Simulation summary

tantalum diselenide, two-dimensional crystal by rev-vdW-DF2 → workfunction 5.49 eV